Computed values

| Crystal | Symmetry | Theory | Remark | Energy of mixing from SrCa2PbTe4 and SrCa2PbSe4 in the P2/m structure [meV/atom] |
|---|---|---|---|---|
| PbCa$_{2}$SrTe$_{3}$Se | Pm | AM05 | - | 18.85 |
| PbCa$_{2}$SrTeSe$_{3}$ | Pm | HSE06 hybrid DFT | doubtful: it includes the strain energy of another functional's geometry | 23.52 |